DD-r2SCAN predicts that an O_N-B_Si pair in beta-Si3N4 (minimum-energy configuration at every charge state) (remark: not checked against measurements) has a lowest principal value of the force dipole tensor at defect charge q = 0 (positive when it dilates the crystal) of -14.9 eV, an intermediate eigenvalue of the elastic dipole tensor in charge state 0 (positive for lattice expansion) of -9.2 eV and a P_1 in the 0 charge state (elastic dipole principal values ordered P_1 ≥ P_2 ≥ P_3, positive for dilatation of the crystal) of 1.5 eV.
DD-r2SCAN predicts that Si_Hf in ordered Hf0.5Zr0.5O2 in Pc (ordered alloy, lowest-energy configuration for each charge state) (remark: not checked against measurements) has a lowest principal value of the force dipole tensor at defect charge q = 0 (positive when it dilates the crystal) of 4.4 eV, an intermediate eigenvalue of the elastic dipole tensor in charge state 0 (positive for lattice expansion) of 10.6 eV and a P_1 in the 0 charge state (elastic dipole principal values ordered P_1 ≥ P_2 ≥ P_3, positive for dilatation of the crystal) of 12.5 eV.
HSE06 hybrid DFT predicts that Cr_La in hexagonal La2O3 in P-3m1 (minimum-energy configuration at every charge state) (remark: the supercell may bias an open shell's anisotropy; not checked against measurements) has a min eig(P_ij), elastic dipole tensor, q = -1, E_F − E_VBM = 0 (positive for expansion) of -5.7 eV, an elastic dipole tensor, middle principal component, q = -1, E_F at VBM, positive if the defect expands the lattice of 2.0 eV and a maximum principal elastic dipole, charge -1, E_F − E_VBM = 0 (positive for expansion) of 3.1 eV.
r2SCAN meta-GGA gives Bi at the Al position in α-Al₂O₃ in R3̄c (ground-state structure at each charge state q) (remark: the supercell may bias an open shell's anisotropy; not checked against measurements) a min eig(P_ij), elastic dipole tensor, q = +1, E_F − E_VBM = 0 (positive for expansion) of 23.8 eV, an elastic dipole tensor, middle principal component, q = +1, E_F at VBM, positive if the defect expands the lattice of 24.4 eV and a maximum principal elastic dipole, charge +1, E_F − E_VBM = 0 (positive for expansion) of 24.4 eV.
DD-r2SCAN predicts that Ni_Si in 3C-SiC in F-43m (minimum-energy configuration at every charge state) (remark: not checked against measurements) has a lowest principal value of the force dipole tensor at defect charge q = 0 (positive when it dilates the crystal) of -2.2 eV, an intermediate eigenvalue of the elastic dipole tensor in charge state 0 (positive for lattice expansion) of 5.3 eV and a P_1 in the 0 charge state (elastic dipole principal values ordered P_1 ≥ P_2 ≥ P_3, positive for dilatation of the crystal) of 5.3 eV.
HSE06 hybrid DFT predicts that a Li_i-In_Si pair in diamond cubic Si (minimum-energy configuration at every charge state) has a lowest principal value of the force dipole tensor at defect charge q = 0 (positive when it dilates the crystal) of 9.4 eV, an intermediate eigenvalue of the elastic dipole tensor in charge state 0 (positive for lattice expansion) of 9.4 eV and a P_1 in the 0 charge state (elastic dipole principal values ordered P_1 ≥ P_2 ≥ P_3, positive for dilatation of the crystal) of 11.8 eV.
r2SCAN meta-GGA predicts that a N_O-F_O pair in monoclinic HfO2 (minimum-energy configuration at every charge state) (remark: the pair may not be bound; the supercell may bias an open shell's anisotropy; not checked against measurements) has a min eig(P_ij), elastic dipole tensor, q = +3, E_F − E_VBM = 0 (positive for expansion) of -1.9 eV, an elastic dipole tensor, middle principal component, q = +3, E_F at VBM, positive if the defect expands the lattice of 9.6 eV and a maximum principal elastic dipole, charge +3, E_F − E_VBM = 0 (positive for expansion) of 12.3 eV.
r2SCAN meta-GGA predicts that a V_Rh-Zr_Rh pair in face-centered cubic Rh (in the lowest-energy configuration along its migration path) (remark: the same calculation in PBEsol missed its lab check) has an algebraically smallest eigenvalue of P_ij, the elastic dipole tensor (positive if the crystal expands) of -1.3 eV, a second-largest principal component of the elastic dipole tensor (positive if the defect expands the lattice) of 3.1 eV and a P_1 (elastic dipole principal values ordered P_1 ≥ P_2 ≥ P_3, positive for dilatation of the crystal) of 4.2 eV.
RPBE predicts that S_W in body-centered cubic W (remark: the same calculation in PBEsol missed its lab check) has an algebraically smallest eigenvalue of P_ij, the elastic dipole tensor (positive if the crystal expands) of -2.1 eV, a second-largest principal component of the elastic dipole tensor (positive if the defect expands the lattice) of -1.5 eV and a P_1 (elastic dipole principal values ordered P_1 ≥ P_2 ≥ P_3, positive for dilatation of the crystal) of -1.5 eV.
HSE06 hybrid DFT predicts that Al on Ga's site next to interstitial O in beta-Ga2O3 in C2/m (in its lowest form at each charge) (remark: not checked against measurements) has a lowest principal value of the force dipole tensor at defect charge q = 0 (positive when it dilates the crystal) of 0.9 eV, an intermediate eigenvalue of the elastic dipole tensor in charge state 0 (positive for lattice expansion) of 5.4 eV and a P_1 in the 0 charge state (elastic dipole principal values ordered P_1 ≥ P_2 ≥ P_3, positive for dilatation of the crystal) of 11.5 eV.
RPBE gives Ir_Co in ε-CoSi (remark: not checked against measurements) an algebraically smallest eigenvalue of P_ij, the elastic dipole tensor (positive if the crystal expands) of 7.9 eV, a second-largest principal component of the elastic dipole tensor (positive if the defect expands the lattice) of 7.9 eV and a P_1 (elastic dipole principal values ordered P_1 ≥ P_2 ≥ P_3, positive for dilatation of the crystal) of 8.5 eV.
DD-r2SCAN gives a H_i-Al_Mg pair in MgO in Fm-3m (minimum-energy configuration at every charge state) (remark: the pair may not be bound; not checked against measurements) a min eig(P_ij), elastic dipole tensor, q = +2, E_F − E_VBM = 0 (positive for expansion) of -1.4 eV, an elastic dipole tensor, middle principal component, q = +2, E_F at VBM, positive if the defect expands the lattice of 4.9 eV and a maximum principal elastic dipole, charge +2, E_F − E_VBM = 0 (positive for expansion) of 4.9 eV.
r2SCAN meta-GGA gives Ir_i in quartz (SiO2) in P3_221 (minimum-energy configuration at every charge state) (remark: the supercell may bias an open shell's anisotropy; not checked against measurements) a min eig(P_ij), elastic dipole tensor, q = +2, E_F − E_VBM = 0 (positive for expansion) of -2.9 eV, an elastic dipole tensor, middle principal component, q = +2, E_F at VBM, positive if the defect expands the lattice of 4.1 eV and a maximum principal elastic dipole, charge +2, E_F − E_VBM = 0 (positive for expansion) of 6.6 eV.
r2SCAN meta-GGA predicts that Zn_Si in zinc-blende Si0.5Ge0.5 (ordered alloy, lowest-energy configuration for each charge state) (remark: not checked against measurements) has a lowest principal value of the force dipole tensor at defect charge q = 0 (positive when it dilates the crystal) of -1.1 eV, an intermediate eigenvalue of the elastic dipole tensor in charge state 0 (positive for lattice expansion) of -1.1 eV and a P_1 in the 0 charge state (elastic dipole principal values ordered P_1 ≥ P_2 ≥ P_3, positive for dilatation of the crystal) of 6.4 eV.
DFT (PBEsol) predicts that Ga_Mo in α-MoSi2 (remark: not checked against measurements) has an algebraically smallest eigenvalue of P_ij, the elastic dipole tensor (positive if the crystal expands) of -0.7 eV, a second-largest principal component of the elastic dipole tensor (positive if the defect expands the lattice) of 10.1 eV and a P_1 (elastic dipole principal values ordered P_1 ≥ P_2 ≥ P_3, positive for dilatation of the crystal) of 10.1 eV.
DD-r2SCAN predicts that Ge_N in 2H-AlN (minimum-energy configuration at every charge state) (remark: not checked against measurements) has a lowest principal value of the force dipole tensor at defect charge q = 0 (positive when it dilates the crystal) of 21.0 eV, an intermediate eigenvalue of the elastic dipole tensor in charge state 0 (positive for lattice expansion) of 26.5 eV and a P_1 in the 0 charge state (elastic dipole principal values ordered P_1 ≥ P_2 ≥ P_3, positive for dilatation of the crystal) of 28.1 eV.